DFT results

crystal & system & theory & remark & segregation energy from a substitutional site in bulk Cu (negative if bound) [eV] \\
\hline
Sb-doped Cu Σ5 (310)[001] symmetric tilt grain boundary (fcc) & solute at the most compressed Cu site of the GB, 1 atom per 0.81 nm² & DFT-r2SCAN & this method missed its lab check & -0.51 \\